First-principles data

With RPBE, we obtain for the orthorhombic Sn2CuPd(010) surface (Pnnm) (film thickness 7.0 Å) a workfunction of 3.92 eV.
Calculations on the B2 GaIr(110) surface (film thickness 6.5 Å) with DFT (PBE) yield a workfunction of 5.00 eV.
Calculations on the AuCu3-type In3Y(111) surface (Pm-3m) (film thickness 7.9 Å) with rVV10 yield a workfunction of 4.11 eV.
With DFT (PBEsol), we obtain for Te substituting for I in a sheet of ZrPI (6.25% Te) (remark: doubtful) a workfunction of 6.28 eV.
With RPBE, we obtain for a neutral Si vacancy (site 3 of 3) in a sheet of Si3H (32-atom cell) a workfunction of 4.61 eV.
Calculations on the tetragonal GaMnNi2(100) surface (I4/mmm) (film thickness 7.6 Å) with DFT (PBE) yield a workfunction of 4.44 eV.
Calculations on the tetragonal Au2Mn(001) surface (I4/mmm) (film thickness 17.2 Å) with DFT (PBE) yield a workfunction of 4.84 eV.
With DFT-LDA, we obtain for a (100) slab of PtGe2 (approx. thickness 12 Å, Cu instead of the outermost Ge) a workfunction of 4.59 eV.
With LDA+SOC, we obtain for a sheet of BiSbTe2Se (R3m) (3 layers) (remark: doubtful) a workfunction of 5.65 eV.
Calculations on the (11-20) surface of Ti2SeS (P-6m2) (11.5 Å film) with PW91 yield a workfunction of 3.78 eV.
Calculations on the tetragonal GaMgN(100) surface (P4/nmm) (film thickness 6.3 Å) with DFT (PBE) yield a workfunction of 3.61 eV.
With DFT-LDA, we obtain for the orthorhombic NiCoSi(100) surface (Pnma) (film thickness 9.8 Å) a workfunction of 4.67 eV.
Calculations on the orthorhombic Ni3Pd2PtSi3(010) surface (Amm2) (film thickness 21.3 Å) with DFT (PBEsol) yield a workfunction of 4.69 eV.
Calculations on the orthorhombic BaS2(100) surface (Cmmm) (film thickness 6.5 Å) with PBEsol+D3 yield a workfunction of 3.58 eV.
With PBE+D3(BJ), we obtain for the cubic Ag(111) surface (Fm-3m) (film thickness 11.7 Å) a workfunction of 4.50 eV. When the (111) surface of Ag (Fm-3m) is measured, the work function is 4.6 eV (single crystal, (111) face, UPS secondary electron cutoff).
With DFT (PBE), we obtain for the orthorhombic CoVSi(010) surface (Pnma) (film thickness 5.3 Å) a workfunction of 4.71 eV.
Calculations on the hexagonal TiWSi2(010) surface (P-6m2) (film thickness 7.4 Å) with r2SCAN meta-GGA yield a workfunction of 3.92 eV.
With DFT (PBE), we obtain for a (11-20) film of Si3C (about 8 Å thick, with Ge for the outermost Si) a workfunction of 4.41 eV.
Calculations on a (110) slab of AlLi (around 11 Å in thickness) with DFT (PBEsol) yield a workfunction of 4.02 eV.
Calculations on the cubic Co(111) surface (Fm-3m) (film thickness 4.0 Å) with DFT (PBE) (remark: doubtful) yield a workfunction of 5.15 eV. Experiment gives Co (fcc, Fm-3m) a work function of 5 eV.
Calculations on the (010) surface of GeSiC (C2/m) (6.9 Å film) with DFT (PBE) yield a workfunction of 4.44 eV.
Calculations on the (11-20) surface of PtSeTe (P3m1) (5.9 Å film) with PW91 yield a workfunction of 5.10 eV.
With DFT (PBE), we obtain for the orthorhombic Mo2WSi6(001) surface (C222) (film thickness 19.9 Å) a workfunction of 4.19 eV.
With PBE+D3(BJ), we obtain for a sheet of GaSbTe3 (R3m) (3 layers) (remark: doubtful) a workfunction of 4.92 eV.
Calculations on the L12 InNi3(111) surface (film thickness 6.5 Å) with DFT (PBE) yield a workfunction of 4.61 eV.
Calculations on the monoclinic Pt3Ge(010) surface (C2/m) (film thickness 7.8 Å) with DFT (PBE) yield a workfunction of 4.99 eV.
Calculations on a free-standing 2D crystal of orthorhombic ZrBaTe6 (Amm2) (1L nanosheet) with r2SCAN meta-GGA (remark: doubtful) yield a workfunction of 4.51 eV.
With r2SCAN meta-GGA, we obtain for the trigonal Mo3TaN4(10-10) surface (P-3m1) (film thickness 7.4 Å) a workfunction of 4.55 eV.
Calculations on the D019 Ir3W(0001) surface (film thickness 4.4 Å) with r2SCAN meta-GGA yield a workfunction of 5.26 eV.
With DFT (PBEsol), we obtain for a sheet of Ta3Se5S (remark: doubtful) a workfunction of 4.72 eV.
Calculations on a free-standing 2D crystal of tetragonal Cr2SeTe (P4mm) (3 ML) with rev-vdW-DF2 (remark: doubtful) yield a workfunction of 4.03 eV.
Calculations on a (0001) film of Ni2In3 (about 11 Å thick, with Si for the outermost In) with rVV10 yield a workfunction of 5.07 eV.